Calculated properties

Crystal & Method & Result \\
\hline
P6/mmm MgB2(0001) on Fm-3m Na2O(111) & r2SCAN+rVV10 & minimum distance across the interface d_min 2.64 Å; interfacial dipole energy 2.91 eV \\
film of HfMo2 (111) [Fd-3m] on BaAu2O4 (110) [I4_1/a] & r2SCAN+rVV10 & minimum distance across the interface d_min 1.97 Å; interfacial dipole energy -0.209 eV \\
film of VB2 (10-12) [P6/mmm] on CdTe (110) [F-43m] & r2SCAN+rVV10 & minimum distance across the interface d_min 2.58 Å; interfacial dipole energy -0.400 eV \\
film of TaN (10-10) [P-62m] on SnWO4 (010) [Pnna] & r2SCAN+rVV10 & minimum distance across the interface d_min 2.14 Å \\
film of La (0001) [P6_3/mmc] on HfSiO4 (101) [I4_1/amd] & r2SCAN+rVV10 & minimum distance across the interface d_min 2.36 Å; interfacial dipole energy 1.07 eV \\
film of Ti2O3 (01-12) [R-3c] on CaMoO4 (001) [I4_1/a] & r2SCAN+rVV10 & minimum distance across the interface d_min 1.86 Å; interfacial dipole energy -1.34 eV \\
P-6m2 NbN(10-10) on Fm-3m PbSe(100) & r2SCAN+rVV10 & minimum distance across the interface d_min 2.85 Å; interfacial dipole energy 1.04 eV \\
film of NbIr (101) [P4/mmm] on GdScO3 (110) [Pnma] & r2SCAN+rVV10 & minimum distance across the interface d_min 1.99 Å; interfacial dipole energy 2.44 eV \\
film of ZrSi2 (001) [Cmcm] on TiO2 (100) [P4_2/mnm] & r2SCAN+rVV10 & minimum distance across the interface d_min 1.73 Å; interfacial dipole energy -1.09 eV \\
film of Ti5Se4 (100) [I4/m] on AlN (10-10) [P6_3mc], lattice match 2 & r2SCAN+rVV10 & minimum distance across the interface d_min 2.10 Å; interfacial dipole energy -0.506 eV \\
film of HfZrO4 (001) [P2_1] [ferroelectric hafnia (100)] on Sc4C3 (100) [I-43d] & r2SCAN+rVV10 & minimum distance across the interface d_min 2.02 Å \\
film of YSi2 (001) [I4_1/amd] on La2Si2O7 (001) [P2_1/c] & r2SCAN+rVV10 & minimum distance across the interface d_min 1.81 Å; interfacial dipole energy 1.55 eV \\
Pnma Cr3C2(001) on P4/nmm Bi2OS2(001) & r2SCAN+rVV10 & minimum distance across the interface d_min 2.26 Å; interfacial dipole energy 0.626 eV \\
film of CoAl (110) [Pm-3m] on Ag3AsS3 (11-20) [R3c] & r2SCAN+rVV10 & minimum distance across the interface d_min 2.16 Å; interfacial dipole energy 0.343 eV \\
Fm-3m Al(111) on Fm-3m PbSe(111), fit 3 & r2SCAN+rVV10 & minimum distance across the interface d_min 2.92 Å; interfacial dipole energy 0.147 eV \\
film of Be (10-11) [P6_3/mmc] on ZnCN2 (110) [I-42d] & r2SCAN+rVV10 & minimum distance across the interface d_min 1.68 Å; interfacial dipole energy 0.00544 eV \\